With PET-OMat-S (machine-learned potential), we obtain for MgZn2S2Te (space group P3m1) (remark: without LO-TO splitting) an ω_max(Γ) of 327 cm⁻¹.